At the r²SCAN level, a Si-on-Hf substitution complexed with the N interstitial (Si_Hf–N_i) in monoclinic hafnia (q = +2, point group C1) shows a mean distance from N to 2 O neighbours (for the defect's N) of 1.316 Å, a mean distance from Si to 2 O neighbours (for the defect's Si) of 1.659 Å and a net spin moment of 1 μB.